Computed values

We ran HISS on the N interstitial in monoclinic gallia (net spin 1 μB at charge +4 and 0 μB at charge +3) (remark: the same atoms are lower as another defect; the host also self-traps holes; such values missed their lab check) and found that its E_opt (vertical), hole photoionization to the valence band from charge +4 is 3.30 eV.
When the dissociation of adsorbed CH2CH2OH into adsorbed CH2CHOH and H on Rh(111) is calculated with harmonic transition-state theory on rev-vdW-DF2 (remark: this method missed its lab check on barriers), the base-10 logarithm of the forward reaction rate constant in s⁻¹ at 200 °C is 8.6, the base-10 logarithm of the forward reaction rate constant in s⁻¹ at 300 °C is 9.4, the base-10 logarithm of the forward reaction rate constant in s⁻¹ at 400 °C is 9.9 and the log10 of the reverse rate coefficient in s⁻¹ per surface site at 300 °C, for unit coverages of the reacting species is 5.8.